strontium nickel iridium germanide Sr₂NiIr₃Ge₄ (#115) by DFT-r2SCAN -> electrons per atom (filled shells, Ge 4p) 2.9, band centre from the Fermi level (filled shells, Ge 4p) -3.77 eV